Computed values

r²SCAN gives SnGeSi4 in P3m1 (remark: without LO-TO splitting) a top zone-centre optical mode of 474 cm^-1. PBE0 predicts that CuAgAl2Se4 in I-4 (-2% biaxial strain in the (001) plane) has a calculated band-gap energy of 2.93 eV. PBE+D3(BJ) gives Se5Te in C2 a calculated smallest direct gap of 0.375 eV. PBEsol gives Hf3Si3N8 in R3 an orientationally averaged effective hole mass (harmonic average) of 1.510 m₀, a shear modulus (VRH average) of 76.23 GPa, a Young's modulus E in the Hill approximation of 197.4 GPa, a C11 of 253.0 GPa and a C12 of 116.2 GPa.